| Compound | Symmetry | System | Theory | Remark | E_surf [J/m²] |
|---|---|---|---|---|---|
| Pd5Au2Sb | I4/mmm | (100) surface plane, 10.2 Å film | r2SCAN meta-GGA | - | 1.34 |
| K2LiGaAs2 | Cmce | (110) surface plane, 9.6 Å film | optB88-vdW | doubtful: it includes the strain energy of another functional's geometry | 0.53 |
| Sn2SbSe4 | Fdd2 | (100) surface plane, 10.4 Å film | DFT (PBEsol) | - | 0.34 |
| CdZn2STe2 | I-4m2 | (100) surface plane, 6.3 Å film | r2SCAN meta-GGA | - | 0.32 |
| Cs2Li3At5 | C2/m | (010) surface, 9.6 Å film | HSE06 hybrid DFT | - | 0.09 |
| V2ZnN | P6_3/mmc | (10-10) surface plane, 12.4 Å film | DFT (PBEsol) | - | 2.71 |
| FeTeO3F | P2_1/c | (001) surface plane, 12.3 Å film | PET-OMat-S (machine-learned potential) | not the ground state | 1.19 |
| ZrPdNiSn | F-43m | (110) surface plane, 9.1 Å film | HSE06 hybrid DFT | doubtful: it includes the strain energy of another functional's geometry | 1.54 |